| formula | space group | functional | volume [Å³/atom] |
|---|---|---|---|
| Ba4CaO5 | I4/m | r²SCAN | 20 |